Relaxed structures from a DFT study of a Ga vacancy near the interface of pseudomorphic Al0.5Ga0.5N on GaN(0001)

They can include metastable forms and reference structures, such as a clean host or a free molecule. Learned potentials proposed many of the starting structures, and made any amorphous part.

A periodic cell (Al40Ga119N160, charge +1), relaxed in r2SCAN:
319
Lattice="12.7344 0 0 0 11.0283 0 0 0 25.6158" pbc="T T T"
N 0.001 1.84 0.731
N 3.181 1.838 0.686
N 6.369 1.84 0.731
N 9.549 1.838 0.685
N 1.59 4.595 0.686
N 4.777 4.597 0.732
N 7.957 4.595 0.685
N 11.144 4.597 0.731
N 3.185 7.354 0.731
N 6.365 7.352 0.685
N 9.552 7.354 0.731
N 12.732 7.352 0.685
N 1.593 10.111 0.731
N 4.774 10.109 0.685
N 7.961 10.111 0.73
N 11.14 10.109 0.685
Ga 1.596 0.923 1.349
Ga 4.77 0.917 1.337
Ga 7.965 0.922 1.349
Ga 11.136 0.916 1.337
Ga 0.004 3.68 1.349
Ga 3.178 3.674 1.337
Ga 6.373 3.68 1.349
Ga 9.545 3.674 1.337
Ga 1.586 6.431 1.337
Ga 4.781 6.437 1.349
Ga 7.954 6.431 1.337
Ga 11.147 6.437 1.349
Ga 3.188 9.195 1.348
Ga 6.362 9.188 1.337
Ga 12.728 9.188 1.337
Ga 9.556 9.194 1.35
N 1.593 0.921 3.306
N 4.773 0.918 3.298
N 7.962 0.92 3.305
N 11.139 0.918 3.298
N 0.001 3.679 3.306
N 3.181 3.676 3.3
N 6.369 3.679 3.306
N 9.549 3.675 3.298
N 1.589 6.434 3.299
N 4.777 6.436 3.306
N 7.958 6.433 3.298
N 11.143 6.435 3.306
N 3.185 9.193 3.304
N 6.366 9.191 3.297
N 9.552 9.192 3.306
N 12.731 9.19 3.298
Ga 3.184 1.839 3.929
Ga 6.368 1.837 3.924
Ga 9.552 1.839 3.932
Ga 12.731 1.838 3.925
Ga 1.591 4.597 3.929
Ga 4.775 4.596 3.925
Ga 7.961 4.597 3.93
Ga 11.14 4.596 3.927
Ga 3.182 7.354 3.924
Ga 6.37 7.355 3.93
Ga 9.55 7.353 3.929
Ga 12.733 7.354 3.93
Ga 1.59 10.108 3.926
Ga 4.777 10.109 3.93
Ga 7.959 10.11 3.929
Ga 11.143 10.111 3.933
N 3.184 1.838 5.893
N 6.37 1.837 5.885
N 9.551 1.839 5.892
N 12.731 1.838 5.886
N 1.591 4.597 5.894
N 4.776 4.597 5.891
N 7.962 4.597 5.89
N 11.14 4.597 5.889
N 3.183 7.357 5.885
N 6.37 7.355 5.89
N 9.55 7.353 5.891
N 12.732 7.354 5.891
N 1.591 10.108 5.889
N 4.776 10.108 5.89
N 7.959 10.11 5.891
N 11.142 10.11 5.893
Ga 1.586 0.917 6.509
Ga 4.781 0.918 6.508
Ga 7.96 0.918 6.518
Ga 11.141 0.919 6.519
Ga 3.184 3.678 6.501
Ga 6.373 3.674 6.507
Ga 9.551 3.676 6.518
Ga 12.728 3.674 6.509
Ga 1.591 6.441 6.509
Ga 4.775 6.441 6.507
Ga 7.96 6.434 6.519
Ga 11.141 6.434 6.519
Ga 3.183 9.194 6.518
Ga 6.369 9.192 6.518
Ga 9.55 9.19 6.52
Ga 12.733 9.192 6.519
N 1.585 0.92 8.473
N 4.782 0.92 8.469
N 7.959 0.918 8.482
N 11.142 0.919 8.48
N 3.184 3.679 8.485
N 6.372 3.671 8.47
N 9.551 3.676 8.48
N 12.73 3.673 8.473
N 1.594 6.441 8.47
N 4.772 6.442 8.47
N 7.957 6.433 8.481
N 11.143 6.433 8.484
N -0.001 9.192 8.48
N 3.183 9.196 8.484
N 6.367 9.192 8.48
N 9.55 9.189 8.483
Ga 3.185 1.84 9.066
Ga 6.369 1.836 9.106
Ga 9.552 1.838 9.108
Ga 12.729 1.837 9.107
Ga 1.592 4.599 9.067
Ga 4.778 4.598 9.064
Ga 7.961 4.595 9.105
Ga 11.14 4.595 9.108
Ga 0 7.355 9.106
Ga 3.182 7.357 9.106
Ga 6.368 7.355 9.105
Ga 9.549 7.351 9.112
Ga 1.588 10.111 9.109
Ga 4.779 10.112 9.105
Ga 7.959 10.108 9.111
Ga 11.141 10.109 9.109
N 3.188 1.615 10.996
N 1.399 4.713 10.996
N 4.97 4.71 10.992
N 6.374 1.831 11.073
N 9.552 1.838 11.069
N 12.722 1.833 11.075
N 7.967 4.596 11.067
N 11.133 4.594 11.074
N 9.547 7.348 11.075
N 3.18 7.365 11.074
N 6.373 7.359 11.067
N 12.73 7.36 11.068
N 1.583 10.105 11.075
N 4.783 10.107 11.069
N 7.959 10.106 11.074
N 11.139 10.109 11.069
Ga 1.548 0.91 11.727
Ga 4.819 0.905 11.738
Ga 7.971 0.912 11.707
Ga 11.129 0.911 11.718
Ga 6.401 3.645 11.725
Ga 12.702 3.648 11.727
Ga 9.548 3.667 11.718
Ga 7.958 6.431 11.716
Ga 11.14 6.434 11.706
Ga 1.597 6.481 11.738
Ga 4.766 6.481 11.724
Ga 3.184 9.206 11.707
Ga 6.375 9.192 11.719
Ga 9.551 9.186 11.705
Ga 12.72 9.194 11.718
N 1.615 0.933 13.664
N 4.751 0.894 13.687
N 7.99 0.937 13.659
N 11.11 0.902 13.683
N 0.022 3.691 13.664
N 6.403 3.689 13.663
N 9.517 3.656 13.682
N 1.557 6.427 13.687
N 7.926 6.413 13.681
N 4.804 6.46 13.663
N 11.172 6.451 13.658
N 3.214 9.21 13.659
N 6.338 9.172 13.682
N 9.581 9.208 13.658
N 12.698 9.174 13.682
N 3.149 3.657 13.918
Al 3.184 1.784 14.282
Ga 6.374 1.834 14.295
Al 9.55 1.837 14.272
Ga 12.728 1.836 14.295
Al 1.543 4.624 14.282
Ga 4.811 4.617 14.284
Al 7.965 4.597 14.272
Ga 11.131 4.6 14.286
Ga 3.183 7.359 14.295
Al 6.374 7.356 14.272
Ga 9.55 7.354 14.281
Al 12.722 7.36 14.273
Ga 1.587 10.1 14.287
Al 4.779 10.099 14.274
Ga 7.963 10.11 14.284
Al 11.137 10.11 14.271
N 3.15 1.81 16.171
N 9.516 1.819 16.163
N 0.027 1.855 16.243
N 6.397 1.854 16.242
N 1.55 4.581 16.171
N 4.809 4.616 16.241
N 7.925 4.576 16.162
N 11.169 4.612 16.238
N 6.333 7.333 16.162
N 12.698 7.334 16.163
N 3.212 7.372 16.242
N 9.579 7.369 16.236
N 1.619 10.126 16.239
N 4.742 10.089 16.163
N 7.988 10.126 16.238
N 11.107 10.09 16.162
Al 1.588 0.918 16.816
Ga 4.773 0.909 16.822
Al 7.965 0.92 16.811
Ga 11.129 0.912 16.817
Ga 3.174 3.672 16.813
Al 6.376 3.677 16.813
Ga 9.54 3.67 16.816
Al 12.729 3.676 16.815
Ga 1.58 6.438 16.821
Al 4.78 6.442 16.813
Ga 7.951 6.428 16.814
Al 11.144 6.436 16.81
Al 3.187 9.196 16.813
Ga 6.361 9.185 16.816
Al 9.554 9.192 16.808
Ga 12.721 9.186 16.817
N 1.625 0.939 18.701
N 7.993 0.939 18.7
N 0.033 3.696 18.701
N 6.401 3.697 18.7
N 4.809 6.454 18.7
N 11.176 6.454 18.698
N 3.217 9.211 18.7
N 9.584 9.21 18.698
N 4.743 0.9 18.771
N 11.109 0.9 18.77
N 3.15 3.658 18.765
N 9.517 3.658 18.769
N 1.558 6.416 18.771
N 7.926 6.415 18.768
N 6.334 9.172 18.769
N 12.701 9.172 18.769
Ga 0.005 1.842 19.346
Al 3.177 1.836 19.343
Ga 6.375 1.843 19.346
Al 9.545 1.836 19.344
Al 1.585 4.593 19.343
Ga 4.782 4.6 19.345
Al 7.954 4.593 19.343
Ga 11.147 4.601 19.346
Al 6.362 7.35 19.343
Ga 3.191 7.358 19.346
Ga 9.557 7.357 19.344
Al 12.727 7.35 19.344
Ga 1.598 10.113 19.347
Al 4.77 10.105 19.345
Ga 7.966 10.114 19.345
Al 11.136 10.106 19.343
N 3.147 1.818 21.231
N 9.514 1.818 21.232
N 1.556 4.575 21.231
N 7.922 4.575 21.231
N 6.331 7.332 21.231
N 12.698 7.332 21.232
N 4.739 10.089 21.232
N 11.106 10.089 21.231
N 0.03 1.857 21.302
N 6.397 1.857 21.302
N 4.805 4.614 21.301
N 11.173 4.614 21.301
N 3.214 7.371 21.302
N 9.581 7.371 21.3
N 1.622 10.128 21.302
N 7.989 10.128 21.301
Al 1.595 0.922 21.874
Ga 4.765 0.914 21.873
Al 7.963 0.922 21.874
Ga 11.132 0.914 21.873
Al 0.004 3.68 21.874
Ga 3.173 3.671 21.873
Al 6.371 3.68 21.874
Ga 9.54 3.671 21.873
Ga 1.581 6.428 21.873
Al 4.779 6.436 21.874
Ga 7.949 6.428 21.873
Al 11.146 6.437 21.874
Al 3.187 9.194 21.874
Ga 6.358 9.185 21.873
Al 9.554 9.193 21.873
Ga 12.724 9.185 21.873
N 1.627 0.941 23.766
N 4.74 0.9 23.829
N 7.994 0.941 23.766
N 11.108 0.9 23.829
N 0.035 3.698 23.766
N 3.149 3.657 23.829
N 6.402 3.698 23.766
N 9.516 3.657 23.829
N 1.557 6.414 23.829
N 7.924 6.414 23.829
N 4.811 6.455 23.766
N 11.178 6.455 23.766
N 3.219 9.212 23.766
N 6.332 9.171 23.829
N 9.586 9.212 23.765
N 12.699 9.171 23.829
Ga 0.004 1.842 24.395
Al 3.18 1.837 24.404
Ga 6.372 1.842 24.395
Al 9.547 1.837 24.403
Al 1.588 4.594 24.404
Ga 4.78 4.599 24.396
Al 7.956 4.594 24.403
Ga 11.147 4.599 24.395
Ga 3.188 7.356 24.395
Al 6.364 7.351 24.403
Ga 9.555 7.356 24.395
Al 12.731 7.351 24.403
Ga 1.596 10.113 24.395
Al 4.772 10.108 24.403
Ga 7.964 10.113 24.395
Al 11.139 10.108 24.403

A periodic cell (Al40Ga119N160, charge -3), relaxed in r2SCAN:
319
Lattice="12.7344 0 0 0 11.0283 0 0 0 25.6158" pbc="T T T"
N 0.001 1.84 0.716
N 3.181 1.838 0.668
N 6.369 1.84 0.716
N 9.549 1.838 0.674
N 1.589 4.595 0.668
N 4.777 4.597 0.714
N 7.957 4.595 0.672
N 11.144 4.597 0.718
N 3.185 7.354 0.715
N 6.365 7.352 0.672
N 9.552 7.354 0.721
N 12.732 7.352 0.672
N 1.593 10.111 0.716
N 4.774 10.109 0.67
N 7.961 10.11 0.72
N 11.14 10.108 0.675
Ga 1.597 0.923 1.347
Ga 4.769 0.917 1.335
Ga 11.137 0.917 1.338
Ga 0.006 3.68 1.348
Ga 3.178 3.674 1.334
Ga 6.371 3.68 1.348
Ga 9.545 3.674 1.338
Ga 1.586 6.43 1.336
Ga 4.78 6.437 1.348
Ga 7.953 6.431 1.339
Ga 3.188 9.194 1.347
Ga 6.361 9.188 1.338
Ga 12.729 9.188 1.338
Ga 7.964 0.923 1.35
Ga 11.148 6.437 1.351
Ga 9.556 9.194 1.354
N 1.593 0.921 3.292
N 4.773 0.918 3.285
N 7.962 0.92 3.296
N 11.139 0.918 3.289
N 0.001 3.679 3.293
N 3.182 3.676 3.282
N 6.369 3.679 3.293
N 9.549 3.676 3.289
N 1.589 6.434 3.285
N 4.777 6.436 3.293
N 7.957 6.433 3.29
N 11.144 6.435 3.298
N 3.185 9.194 3.292
N 6.365 9.19 3.289
N 9.553 9.191 3.301
N 12.732 9.19 3.289
Ga 0 1.839 3.939
Ga 3.184 1.841 3.943
Ga 6.366 1.839 3.938
Ga 9.552 1.84 3.947
Ga 1.594 4.596 3.944
Ga 4.773 4.596 3.941
Ga 7.959 4.596 3.946
Ga 11.143 4.595 3.943
Ga 0.002 7.353 3.947
Ga 3.183 7.354 3.94
Ga 6.367 7.353 3.946
Ga 9.55 7.351 3.947
Ga 1.592 10.11 3.942
Ga 4.775 10.111 3.945
Ga 7.957 10.109 3.945
Ga 11.145 10.11 3.948
N 3.184 1.84 5.879
N 6.369 1.838 5.878
N 9.552 1.839 5.891
N 12.733 1.838 5.878
N 1.593 4.597 5.88
N 4.775 4.597 5.878
N 7.961 4.597 5.887
N 11.142 4.596 5.886
N -0.001 7.354 5.888
N 3.183 7.358 5.878
N 6.37 7.354 5.888
N 9.551 7.351 5.894
N 1.592 10.109 5.884
N 4.776 10.11 5.886
N 7.959 10.109 5.891
N 11.143 10.11 5.893
Ga 1.593 0.923 6.545
Ga 4.774 0.923 6.544
Ga 7.955 0.922 6.544
Ga 11.147 0.923 6.545
Ga 0.005 3.676 6.545
Ga 6.362 3.676 6.544
Ga 9.552 3.68 6.548
Ga 1.596 6.433 6.545
Ga 4.771 6.433 6.545
Ga 7.956 6.432 6.549
Ga 11.147 6.431 6.549
Ga 0.005 9.19 6.549
Ga 3.183 9.192 6.549
Ga 6.363 9.191 6.548
Ga 9.551 9.19 6.545
Ga 3.184 3.678 6.557
N 1.583 0.923 8.471
N 4.784 0.923 8.468
N 7.962 0.917 8.488
N 11.141 0.918 8.487
N 3.185 3.679 8.473
N 6.37 3.67 8.47
N 9.552 3.678 8.487
N 12.733 3.67 8.471
N 1.598 6.444 8.469
N 4.769 6.444 8.471
N 7.956 6.43 8.49
N 11.146 6.43 8.493
N 0.001 9.191 8.489
N 3.183 9.203 8.491
N 6.367 9.191 8.488
N 9.551 9.186 8.492
Ga 0.009 1.844 9.139
Ga 6.357 1.844 9.137
Ga 9.552 1.841 9.134
Ga 7.945 4.586 9.147
Ga 0.018 7.345 9.149
Ga 6.353 7.345 9.148
Ga 9.55 7.342 9.141
Ga 3.183 7.353 9.14
Ga 4.774 10.129 9.149
Ga 7.954 10.108 9.137
Ga 11.148 10.109 9.135
Ga 3.186 1.859 9.194
Ga 1.611 4.591 9.194
Ga 4.758 4.59 9.195
Ga 11.159 4.585 9.152
Ga 1.594 10.128 9.152
N 3.187 1.681 11.034
N 1.458 4.683 11.034
N 4.913 4.681 11.036
N 6.374 1.832 11.085
N 9.553 1.835 11.084
N 12.724 1.833 11.087
N 7.987 4.583 11.088
N 11.119 4.58 11.097
N 9.549 7.348 11.092
N 3.181 7.368 11.087
N 6.39 7.38 11.088
N 12.718 7.38 11.091
N 1.565 10.093 11.098
N 4.803 10.093 11.091
N 7.968 10.116 11.089
N 11.134 10.119 11.084
Ga 7.953 0.929 11.712
Ga 11.149 0.928 11.723
Ga 1.631 0.955 11.704
Ga 4.737 0.951 11.713
Ga 0.057 3.692 11.704
Ga 6.319 3.692 11.7
Ga 9.55 3.673 11.726
Ga 1.603 6.391 11.712
Ga 4.766 6.396 11.698
Ga 7.944 6.416 11.711
Ga 11.158 6.418 11.703
Ga 3.185 9.203 11.703
Ga 6.372 9.19 11.725
Ga 9.553 9.188 11.71
Ga 12.726 9.191 11.726
N 1.617 0.932 13.678
N 4.752 0.894 13.701
N 7.992 0.938 13.674
N 11.108 0.902 13.699
N 0.024 3.693 13.678
N 6.408 3.692 13.671
N 9.519 3.654 13.703
N 1.556 6.428 13.701
N 7.929 6.413 13.694
N 11.172 6.449 13.671
N 4.811 6.465 13.671
N 3.214 9.212 13.672
N 6.344 9.174 13.702
N 9.582 9.208 13.672
N 12.694 9.175 13.703
N 3.151 3.658 14.021
Ga 4.746 4.582 14.227
Ga 0.014 1.846 14.27
Ga 6.354 1.847 14.267
Al 9.55 1.839 14.266
Al 3.185 1.864 14.252
Al 1.615 4.587 14.252
Al 7.952 4.589 14.259
Ga 11.151 4.589 14.27
Ga 3.184 7.345 14.263
Al 6.362 7.348 14.258
Ga 9.551 7.347 14.268
Al 0.004 7.351 14.26
Ga 1.593 10.117 14.268
Al 4.775 10.115 14.259
Ga 7.958 10.113 14.274
Al 11.142 10.113 14.266
N 3.149 1.759 16.198
N 9.515 1.818 16.172
N 6.397 1.854 16.249
N 1.505 4.606 16.198
N 7.931 4.576 16.17
N 11.158 4.613 16.249
N 6.341 7.338 16.169
N 12.688 7.34 16.17
N 3.211 7.369 16.247
N 9.578 7.371 16.244
N 1.613 10.114 16.248
N 4.747 10.079 16.17
N 7.99 10.128 16.248
N 11.103 10.093 16.172
N 0.025 1.854 16.252
N 4.842 4.635 16.265
Ga 3.173 3.671 16.641
Al 1.593 0.91 16.798
Ga 4.766 0.907 16.797
Al 7.958 0.924 16.794
Ga 11.135 0.918 16.797
Al 6.367 3.683 16.792
Ga 9.539 3.673 16.796
Al 12.728 3.683 16.799
Ga 1.577 6.433 16.796
Al 4.781 6.432 16.79
Ga 7.948 6.426 16.793
Al 11.143 6.434 16.792
Al 3.185 9.188 16.789
Ga 6.359 9.183 16.794
Al 9.552 9.192 16.794
Ga 12.722 9.184 16.794
N 1.615 0.933 18.706
N 7.995 0.937 18.7
N 0.022 3.692 18.706
N 3.147 3.656 18.723
N 6.408 3.692 18.702
N 4.809 6.463 18.701
N 11.174 6.453 18.699
N 3.217 9.213 18.698
N 9.584 9.209 18.699
N 4.749 0.895 18.775
N 11.104 0.898 18.771
N 9.515 3.656 18.772
N 1.556 6.423 18.775
N 7.926 6.414 18.769
N 6.336 9.171 18.77
N 12.696 9.171 18.771
Ga 0.003 1.841 19.324
Al 3.178 1.848 19.294
Ga 6.372 1.842 19.321
Al 9.544 1.835 19.325
Al 1.597 4.587 19.294
Ga 4.765 4.591 19.287
Al 7.951 4.591 19.325
Ga 11.146 4.598 19.325
Al 6.361 7.349 19.324
Al 12.728 7.35 19.325
Ga 3.189 7.357 19.319
Ga 9.555 7.354 19.323
Ga 1.596 10.112 19.323
Al 4.77 10.107 19.324
Ga 7.964 10.113 19.323
Al 11.136 10.106 19.325
N 3.146 1.818 21.208
N 9.513 1.817 21.226
N 1.555 4.574 21.209
N 7.923 4.576 21.225
N 6.332 7.332 21.224
N 12.694 7.332 21.226
N 4.739 10.086 21.225
N 11.104 10.088 21.225
N 0.028 1.855 21.297
N 6.399 1.856 21.295
N 4.805 4.613 21.279
N 11.171 4.615 21.297
N 3.213 7.371 21.294
N 9.58 7.371 21.295
N 1.621 10.125 21.296
N 7.99 10.128 21.296
Al 1.597 0.923 21.848
Ga 4.762 0.916 21.845
Al 0.005 3.68 21.849
Ga 3.174 3.672 21.838
Al 6.366 3.68 21.848
Ga 1.582 6.424 21.845
Al 4.777 6.431 21.847
Al 7.961 0.922 21.858
Ga 11.133 0.914 21.856
Ga 9.54 3.672 21.855
Ga 7.949 6.428 21.855
Al 11.145 6.436 21.858
Al 3.186 9.191 21.856
Ga 6.357 9.185 21.854
Al 9.553 9.193 21.858
Ga 12.725 9.185 21.855
N 1.628 0.941 23.749
N 0.035 3.698 23.75
N 6.402 3.698 23.75
N 4.811 6.454 23.749
N 4.739 0.9 23.812
N 7.995 0.94 23.756
N 11.107 0.899 23.819
N 3.148 3.657 23.808
N 9.515 3.656 23.819
N 1.556 6.413 23.812
N 7.924 6.414 23.818
N 11.177 6.455 23.756
N 3.219 9.212 23.754
N 6.332 9.171 23.818
N 9.586 9.211 23.756
N 12.698 9.171 23.818
Ga 0.005 1.842 24.381
Al 3.18 1.838 24.387
Ga 6.37 1.842 24.381
Al 9.547 1.837 24.394
Al 1.589 4.594 24.387
Ga 4.778 4.598 24.378
Al 7.954 4.594 24.391
Ga 11.148 4.598 24.384
Ga 3.188 7.354 24.38
Al 6.363 7.35 24.391
Ga 9.555 7.355 24.387
Al 12.732 7.35 24.391
Ga 1.596 10.114 24.382
Al 4.772 10.109 24.39
Ga 7.963 10.112 24.386
Al 11.139 10.108 24.394

A periodic cell (Al40Ga119N160, charge -2, net moment 1 μB), relaxed in r2SCAN:
319
Lattice="12.7344 0 0 0 11.0283 0 0 0 25.6158" pbc="T T T"
N 0.001 1.84 0.72
N 3.182 1.838 0.672
N 6.369 1.839 0.719
N 9.549 1.838 0.677
N 1.59 4.595 0.673
N 4.777 4.597 0.718
N 7.957 4.595 0.675
N 11.144 4.597 0.722
N 3.185 7.353 0.719
N 6.366 7.352 0.675
N 9.552 7.354 0.724
N 12.732 7.352 0.676
N 1.593 10.111 0.72
N 4.774 10.109 0.673
N 7.961 10.11 0.723
N 11.14 10.108 0.678
Ga 1.597 0.923 1.347
Ga 4.77 0.916 1.334
Ga 7.964 0.922 1.349
Ga 11.137 0.916 1.337
Ga 0.006 3.68 1.348
Ga 3.178 3.674 1.334
Ga 6.372 3.68 1.347
Ga 9.545 3.673 1.338
Ga 1.587 6.43 1.336
Ga 4.78 6.437 1.347
Ga 7.953 6.431 1.338
Ga 3.189 9.194 1.346
Ga 6.361 9.188 1.337
Ga 12.729 9.188 1.338
Ga 11.148 6.437 1.351
Ga 9.556 9.194 1.353
N 1.594 0.92 3.295
N 4.774 0.918 3.287
N 7.962 0.919 3.298
N 11.14 0.917 3.292
N 0.002 3.678 3.297
N 3.183 3.676 3.286
N 6.37 3.678 3.295
N 9.55 3.675 3.292
N 1.59 6.433 3.289
N 4.779 6.436 3.295
N 7.958 6.433 3.292
N 11.144 6.435 3.301
N 3.186 9.193 3.294
N 6.366 9.19 3.291
N 9.553 9.191 3.303
N 12.732 9.189 3.292
Ga 0 1.837 3.934
Ga 3.185 1.839 3.938
Ga 6.367 1.838 3.934
Ga 9.552 1.839 3.943
Ga 1.595 4.596 3.939
Ga 4.776 4.596 3.935
Ga 7.96 4.596 3.941
Ga 11.142 4.594 3.938
Ga 0.002 7.353 3.942
Ga 3.184 7.354 3.935
Ga 6.369 7.354 3.941
Ga 9.55 7.351 3.942
Ga 1.593 10.109 3.937
Ga 4.777 10.11 3.94
Ga 7.958 10.109 3.94
Ga 11.145 10.11 3.944
N 3.185 1.838 5.88
N 6.369 1.837 5.878
N 9.552 1.838 5.891
N 12.732 1.837 5.88
N 1.594 4.595 5.885
N 4.778 4.597 5.878
N 7.962 4.596 5.887
N 11.142 4.595 5.888
N 0 7.353 5.89
N 3.184 7.357 5.88
N 6.371 7.354 5.887
N 9.552 7.35 5.893
N 1.592 10.108 5.884
N 4.776 10.109 5.886
N 7.959 10.109 5.89
N 11.143 10.108 5.893
Ga 1.593 0.921 6.535
Ga 4.776 0.921 6.536
Ga 7.955 0.92 6.538
Ga 11.145 0.92 6.538
Ga 0.002 3.673 6.53
Ga 3.191 3.674 6.537
Ga 6.366 3.675 6.535
Ga 9.55 3.677 6.54
Ga 1.597 6.435 6.53
Ga 4.774 6.434 6.535
Ga 7.957 6.432 6.541
Ga 11.145 6.431 6.54
Ga 0.004 9.191 6.54
Ga 3.185 9.193 6.541
Ga 6.365 9.191 6.541
Ga 9.55 9.189 6.539
N 1.583 0.918 8.467
N 4.784 0.923 8.466
N 7.962 0.918 8.486
N 11.142 0.916 8.486
N 0.003 3.67 8.473
N 3.194 3.674 8.469
N 6.373 3.671 8.467
N 9.554 3.676 8.486
N 1.6 6.437 8.472
N 4.774 6.445 8.467
N 7.959 6.431 8.488
N 11.148 6.429 8.491
N 0.003 9.187 8.486
N 3.185 9.199 8.488
N 6.368 9.193 8.485
N 9.552 9.186 8.49
Ga 0.009 1.834 9.13
Ga 6.358 1.844 9.132
Ga 9.552 1.838 9.129
Ga 1.622 4.582 9.104
Ga 7.949 4.588 9.139
Ga 11.152 4.586 9.134
Ga 0.014 7.346 9.132
Ga 9.55 7.344 9.133
Ga 3.192 7.355 9.131
Ga 6.359 7.35 9.14
Ga 1.596 10.122 9.143
Ga 4.778 10.128 9.141
Ga 7.955 10.109 9.132
Ga 11.148 10.106 9.128
Ga 3.186 1.844 9.177
Ga 4.774 4.596 9.178
N 3.168 1.703 11.027
N 1.406 4.707 10.997
N 4.894 4.684 11.029
N 6.369 1.838 11.081
N 9.556 1.833 11.081
N 12.724 1.822 11.083
N 7.987 4.586 11.084
N 11.146 4.581 11.089
N 0.003 7.347 11.083
N 9.556 7.345 11.088
N 3.191 7.367 11.083
N 6.393 7.385 11.084
N 1.568 10.085 11.091
N 4.798 10.107 11.086
N 7.969 10.118 11.086
N 11.142 10.103 11.08
Ga 1.627 0.939 11.708
Ga 7.949 0.931 11.711
Ga 11.143 0.911 11.724
Ga 4.731 0.966 11.714
Ga 0.012 3.642 11.736
Ga 6.313 3.692 11.702
Ga 9.549 3.669 11.726
Ga 1.626 6.448 11.745
Ga 4.782 6.406 11.704
Ga 7.948 6.421 11.713
Ga 11.152 6.421 11.712
Ga 3.193 9.209 11.705
Ga 6.371 9.199 11.725
Ga 9.55 9.187 11.711
Ga 12.732 9.183 11.726
N 1.615 0.93 13.675
N 4.745 0.901 13.695
N 7.99 0.94 13.67
N 11.109 0.899 13.695
N 0.026 3.692 13.679
N 6.402 3.695 13.666
N 9.521 3.656 13.696
N 1.559 6.425 13.701
N 7.929 6.415 13.69
N 11.174 6.448 13.67
N 4.811 6.465 13.668
N 3.215 9.212 13.669
N 6.341 9.177 13.698
N 9.581 9.207 13.669
N 12.696 9.169 13.697
N 3.137 3.665 13.941
Al 3.181 1.876 14.249
Ga 4.734 4.579 14.231
Ga 0.012 1.837 14.282
Ga 6.353 1.849 14.268
Al 9.548 1.838 14.267
Al 1.617 4.584 14.275
Al 7.948 4.591 14.26
Ga 11.145 4.591 14.281
Ga 9.549 7.349 14.274
Al 0.001 7.351 14.27
Ga 3.194 7.35 14.276
Al 6.363 7.351 14.261
Ga 1.595 10.115 14.274
Al 4.774 10.12 14.26
Ga 7.957 10.115 14.277
Al 11.142 10.109 14.268
N 3.147 1.776 16.19
N 9.515 1.819 16.169
N 6.396 1.855 16.244
N 1.513 4.601 16.201
N 7.928 4.576 16.166
N 11.16 4.613 16.248
N 6.339 7.338 16.168
N 12.691 7.338 16.171
N 3.211 7.37 16.247
N 9.578 7.371 16.243
N 1.613 10.117 16.246
N 4.744 10.083 16.168
N 7.99 10.129 16.245
N 11.104 10.092 16.169
N 0.025 1.855 16.252
N 4.829 4.63 16.258
Ga 3.173 3.672 16.698
Al 1.595 0.914 16.802
Ga 4.763 0.911 16.799
Al 7.957 0.925 16.796
Ga 11.133 0.917 16.803
Al 6.364 3.684 16.793
Ga 9.536 3.673 16.801
Al 12.728 3.682 16.808
Ga 1.578 6.433 16.808
Al 4.781 6.431 16.794
Ga 7.947 6.427 16.797
Al 11.143 6.435 16.799
Al 3.186 9.191 16.795
Ga 6.358 9.185 16.798
Al 9.552 9.193 16.798
Ga 12.723 9.185 16.802
N 1.617 0.935 18.705
N 7.993 0.939 18.698
N 0.023 3.693 18.709
N 3.147 3.658 18.736
N 6.405 3.694 18.7
N 4.809 6.461 18.701
N 11.174 6.453 18.701
N 3.216 9.214 18.699
N 9.583 9.21 18.699
N 4.746 0.898 18.773
N 11.104 0.899 18.771
N 9.515 3.657 18.771
N 1.556 6.423 18.778
N 7.925 6.414 18.768
N 6.335 9.172 18.769
N 12.697 9.172 18.772
Ga 0.003 1.84 19.331
Al 3.177 1.845 19.306
Ga 6.372 1.843 19.325
Al 9.543 1.836 19.329
Al 1.593 4.589 19.308
Ga 4.769 4.594 19.301
Al 7.95 4.592 19.328
Ga 11.145 4.599 19.332
Al 6.36 7.35 19.328
Ga 3.19 7.359 19.327
Ga 9.555 7.355 19.328
Al 12.727 7.35 19.332
Ga 1.597 10.113 19.329
Al 4.77 10.108 19.328
Ga 7.963 10.114 19.327
Al 11.135 10.107 19.33
N 3.146 1.818 21.215
N 9.513 1.818 21.227
N 1.554 4.574 21.216
N 7.922 4.576 21.227
N 6.332 7.332 21.226
N 12.694 7.332 21.229
N 4.738 10.087 21.226
N 11.104 10.089 21.227
N 0.028 1.855 21.299
N 6.398 1.856 21.296
N 4.804 4.613 21.285
N 11.17 4.615 21.299
N 3.213 7.372 21.297
N 9.58 7.371 21.297
N 1.621 10.126 21.298
N 7.989 10.128 21.297
Ga 3.174 3.672 21.847
Al 1.596 0.923 21.855
Ga 4.763 0.916 21.851
Al 7.96 0.922 21.861
Ga 11.132 0.914 21.86
Al 0.004 3.68 21.856
Al 6.367 3.68 21.854
Ga 9.539 3.672 21.86
Ga 1.582 6.426 21.852
Al 4.778 6.433 21.854
Ga 7.948 6.428 21.859
Al 11.144 6.436 21.863
Al 3.186 9.192 21.86
Ga 6.357 9.185 21.858
Al 9.553 9.193 21.862
Ga 12.724 9.186 21.86
N 1.627 0.941 23.754
N 4.739 0.9 23.816
N 7.995 0.94 23.758
N 11.107 0.899 23.822
N 0.035 3.698 23.755
N 3.148 3.657 23.814
N 6.402 3.698 23.753
N 9.515 3.656 23.822
N 1.556 6.413 23.817
N 7.924 6.414 23.821
N 4.811 6.454 23.753
N 11.177 6.455 23.759
N 3.219 9.212 23.757
N 6.332 9.171 23.82
N 9.586 9.211 23.759
N 12.698 9.171 23.822
Ga 0.005 1.842 24.384
Al 3.18 1.838 24.39
Ga 6.37 1.842 24.383
Al 9.547 1.837 24.396
Al 1.589 4.594 24.391
Ga 4.779 4.598 24.382
Al 7.954 4.594 24.394
Ga 11.147 4.598 24.387
Ga 3.188 7.354 24.383
Al 6.363 7.351 24.393
Ga 9.554 7.356 24.389
Al 12.731 7.351 24.394
Ga 1.596 10.113 24.385
Al 4.772 10.109 24.392
Ga 7.963 10.112 24.388
Al 11.139 10.108 24.396
